With r2SCAN+rVV10, we obtain for GaB2F7 (Cm) a ρ of 2.74 g/cm^3, an energy relative to the most stable decomposition products of 19 meV per atom and an atomisation energy per atom of 4.97 eV/atom.
With r2SCAN, we obtain for SrTiN2 (P4/nmm) a net spin moment of 0.00 Bohr magnetons per atom.
With r2SCAN+rVV10, we obtain for Nb3V4Pd (Im-3m) a solar absorptivity of a planar surface of 33 %, a Q_LSP (−ε′/ε″) at 633 nm of 0.39, a reflectivity R(λ = 633 nm) of 65 %, a visible light transmission (VLT) at 10 nm film thickness of 19 %, a variation of reflectance R with polarisation at 633 nm of 2 points and an average interband ε2 from 800 to 2500 nm of 70.2.
With r2SCAN, we obtain for strontium yttrium tantalate (I4/m) an electron band mass of 0.84 m_e.
Calculations on Pr4Sc5Rh7O24 (P-1) with r2SCAN yield a ρ of 6.87 g/cm^3 and an energy relative to the most stable decomposition products of 46 meV per atom.
With PBEsol, we obtain for LiTaB4 (P6/mmm) an electron–phonon coupling constant times mean square phonon energy of 658 meV² and an ωln of 40.4 meV.
With r2SCAN, we obtain for Li2CoIn (F-43m) (no spin) a volume of 14.4 A^3/atom.
Calculations on SrY3Te4 (Pm-3m) with r2SCAN yield a calculated E_gap of 0.00 eV.